DFT results

transition-state theory on r2SCAN+rVV10 predicts that the etch step (*O)SiF3 + FNO(g) → *ONO + SiF4(g) (FNO breaking the last Si-O back bond; once the site has reacted with 2 HF) on SiO2(101) (α-cristobalite, 4.9 F/nm²) (1.63 nm² cell) (remark: this method missed its lab check on barriers; a lower path may exist) has a log10 of the rate of crossing the barrier in s⁻¹ (from the gas at 1 Torr, per free site, 25 °C) of -1.4, a log10 of the rate of crossing the barrier in s⁻¹ (from the gas at 1 Torr, per free site, 250 °C) of -0.7, a log10 of the rate of crossing the barrier in s⁻¹ (from the gas at 1 Torr, per free site, 600 °C) of -0.1, a log10 of the rate constant of crossing the barrier in s⁻¹ (from the adsorbed state, 25 °C) of 1.0, a log10 of the rate constant of crossing the barrier in s⁻¹ (from the adsorbed state, 250 °C) of 5.2 and a log10 of the rate constant of crossing the barrier in s⁻¹ (from the adsorbed state, 600 °C) of 7.5.